Calculations on Ta2NbP (Cmcm) with PET-OMAD-S (machine-learned potential) yield a K_0 of 198 GPa.
Calculations on an Al-for-Zn substitution (next to 2 Br and 2 Cl) in ordered ZnCl1.5Br0.5 (Pmm2) (substitution level 1/8) with r²SCAN+D3(BJ) yield a ΔE_sub of 1.44 eV.
With PBEsol, we obtain for a neutral C-site vacancy (3-fold site) in PbC4O4 (I4_1/amd) (36-atom simulation cell, with respect to the elemental phases) a formation energy of 1.70 eV.
Calculations on CoAu5Sn2 (Pm) with PET-OMat-S (machine-learned potential) yield a mean atomic volume of 19.5 Å^3/atom.